Simulation summary

CaYIn2 [Fm-3m]
functional: r²SCAN
imaginary part of the interband dielectric function at 3 eV: 9.6
imaginary part of the interband dielectric function at 5 eV: 7.0

CaCo2SiC [Cmcm]
functional: r²SCAN
imaginary part of the interband dielectric function at 0.5 eV: 35
imaginary part of the interband dielectric function at 0.75 eV: 26
imaginary part of the interband dielectric function at 1 eV: 21
imaginary part of the interband dielectric function at 1.25 eV: 19
imaginary part of the interband dielectric function at 1.5 eV: 17
imaginary part of the interband dielectric function at 2 eV: 20

Y3Ni2Cu9 [Immm]
functional: r²SCAN
imaginary part of the interband dielectric function at 3 eV: 11
imaginary part of the interband dielectric function at 5 eV: 5.4

RhPt3 [P4/mmm]
functional: r²SCAN
imaginary part of the interband dielectric function at 3 eV: 12
imaginary part of the interband dielectric function at 5 eV: 4.4

Y2FeB [R3m]
functional: r2SCAN+rVV10
imaginary part of the interband dielectric function at 3 eV: 7.5
imaginary part of the interband dielectric function at 5 eV: 5.3

V5CrMn4 [P4/mmm]
functional: r²SCAN
imaginary part of the interband dielectric function at 0.5 eV: 53
imaginary part of the interband dielectric function at 0.75 eV: 47
imaginary part of the interband dielectric function at 1 eV: 31
imaginary part of the interband dielectric function at 1.25 eV: 25
imaginary part of the interband dielectric function at 1.5 eV: 21
imaginary part of the interband dielectric function at 2 eV: 18

Mg3Rh3Zn2B [P-62m]
functional: r²SCAN
imaginary part of the interband dielectric function at 0.5 eV: 34
imaginary part of the interband dielectric function at 0.75 eV: 36
imaginary part of the interband dielectric function at 1 eV: 26
imaginary part of the interband dielectric function at 1.25 eV: 19
imaginary part of the interband dielectric function at 1.5 eV: 20
imaginary part of the interband dielectric function at 2 eV: 19

PdCu2Au2 [Cmc2_1]
functional: r²SCAN
imaginary part of the interband dielectric function at 3 eV: 9.6
imaginary part of the interband dielectric function at 5 eV: 4.5

Nb6GaSb [Pm-3]
functional: r²SCAN
imaginary part of the interband dielectric function at 3 eV: 22
imaginary part of the interband dielectric function at 5 eV: 11

BaPtInSn2 [Imm2]
functional: r²SCAN
imaginary part of the interband dielectric function at 0.5 eV: 63
imaginary part of the interband dielectric function at 0.75 eV: 48
imaginary part of the interband dielectric function at 1 eV: 30
imaginary part of the interband dielectric function at 1.25 eV: 25
imaginary part of the interband dielectric function at 1.5 eV: 21
imaginary part of the interband dielectric function at 2 eV: 17

LaZr2Cu [P4mm]
functional: r²SCAN
imaginary part of the interband dielectric function at 3 eV: 11
imaginary part of the interband dielectric function at 5 eV: 6.7

Ba2IrPdGa6 [R-3m]
functional: r²SCAN
imaginary part of the interband dielectric function at 0.5 eV: 53
imaginary part of the interband dielectric function at 0.75 eV: 47
imaginary part of the interband dielectric function at 1 eV: 30
imaginary part of the interband dielectric function at 1.25 eV: 30
imaginary part of the interband dielectric function at 1.5 eV: 27
imaginary part of the interband dielectric function at 2 eV: 18

naldrettite (Pd2Sb)
functional: r²SCAN
imaginary part of the interband dielectric function at 3 eV: 10
imaginary part of the interband dielectric function at 5 eV: 7.1

Hf4SnGe [P4/mcc]
functional: r²SCAN
imaginary part of the interband dielectric function at 0.5 eV: 36
imaginary part of the interband dielectric function at 0.75 eV: 28
imaginary part of the interband dielectric function at 1 eV: 22
imaginary part of the interband dielectric function at 1.25 eV: 22
imaginary part of the interband dielectric function at 1.5 eV: 19
imaginary part of the interband dielectric function at 2 eV: 15

Au7ZnAl2 [I4/mmm]
functional: r²SCAN
imaginary part of the interband dielectric function at 0.5 eV: 82
imaginary part of the interband dielectric function at 0.75 eV: 79
imaginary part of the interband dielectric function at 1 eV: 55
imaginary part of the interband dielectric function at 1.25 eV: 29
imaginary part of the interband dielectric function at 1.5 eV: 15
imaginary part of the interband dielectric function at 2 eV: 7.7

Mo3Rh3Pd2 [Immm]
functional: r²SCAN
imaginary part of the interband dielectric function at 0.5 eV: 91
imaginary part of the interband dielectric function at 0.75 eV: 82
imaginary part of the interband dielectric function at 1 eV: 75
imaginary part of the interband dielectric function at 1.25 eV: 55
imaginary part of the interband dielectric function at 1.5 eV: 50
imaginary part of the interband dielectric function at 2 eV: 48

ScTa2B6 [P6/mmm]
functional: r²SCAN
imaginary part of the interband dielectric function at 0.5 eV: 47
imaginary part of the interband dielectric function at 0.75 eV: 32
imaginary part of the interband dielectric function at 1 eV: 23
imaginary part of the interband dielectric function at 1.25 eV: 19
imaginary part of the interband dielectric function at 1.5 eV: 19
imaginary part of the interband dielectric function at 2 eV: 16

Sc2MgTiC [P4/mmm]
functional: r²SCAN
imaginary part of the interband dielectric function at 0.5 eV: 30
imaginary part of the interband dielectric function at 0.75 eV: 22
imaginary part of the interband dielectric function at 1 eV: 21
imaginary part of the interband dielectric function at 1.25 eV: 21
imaginary part of the interband dielectric function at 1.5 eV: 15
imaginary part of the interband dielectric function at 2 eV: 17

Ca3Y5Se8 [R-3m]
functional: r²SCAN
imaginary part of the interband dielectric function at 3 eV: 0.89
imaginary part of the interband dielectric function at 5 eV: 5.9

Mg2Ir [Cmcm]
functional: r²SCAN
imaginary part of the interband dielectric function at 0.5 eV: 9.9
imaginary part of the interband dielectric function at 0.75 eV: 10
imaginary part of the interband dielectric function at 1 eV: 22
imaginary part of the interband dielectric function at 1.25 eV: 26
imaginary part of the interband dielectric function at 1.5 eV: 23
imaginary part of the interband dielectric function at 2 eV: 19

CaYAg6 [C2/m]
functional: r²SCAN
imaginary part of the interband dielectric function at 3 eV: 5.3
imaginary part of the interband dielectric function at 5 eV: 5.5

Pd3VTe4 [R3m]
functional: r2SCAN+rVV10
imaginary part of the interband dielectric function at 0.5 eV: 37
imaginary part of the interband dielectric function at 0.75 eV: 20
imaginary part of the interband dielectric function at 1 eV: 10
imaginary part of the interband dielectric function at 1.25 eV: 13
imaginary part of the interband dielectric function at 1.5 eV: 14
imaginary part of the interband dielectric function at 2 eV: 13

LaRu2Sn2B [P4/mmm]
functional: r²SCAN
imaginary part of the interband dielectric function at 0.5 eV: 33
imaginary part of the interband dielectric function at 0.75 eV: 16
imaginary part of the interband dielectric function at 1 eV: 15
imaginary part of the interband dielectric function at 1.25 eV: 16
imaginary part of the interband dielectric function at 1.5 eV: 16
imaginary part of the interband dielectric function at 2 eV: 13

Zr6In2H [Fm-3m]
functional: r²SCAN
imaginary part of the interband dielectric function at 0.5 eV: 71
imaginary part of the interband dielectric function at 0.75 eV: 61
imaginary part of the interband dielectric function at 1 eV: 47
imaginary part of the interband dielectric function at 1.25 eV: 38
imaginary part of the interband dielectric function at 1.5 eV: 28
imaginary part of the interband dielectric function at 2 eV: 20